According to TM, rhombohedral BiFeO3 (R3c, No. 161) has a net magnetization of 0.00 Bohr magnetons per atom. As measured, BiFeO3 (perovskite) has a saturation moment per atom of 0.01 μB (in a saturating field, 5 K, weak ferromagnetism of canted antiferromagnet, epitaxial film, SQUID magnetometry).